Computed values

[RPBE] single Rh adatom at a close-packed step on the Cu(100) surface (remark: the same calculation in r2SCAN+rVV10 missed its lab check on metal adatoms; the adatom is metastable, as it's lower once it enters or rearranges the surface): E_ads(step foot) relative to the gas-phase atom (negative = exothermic) = -4.007 eV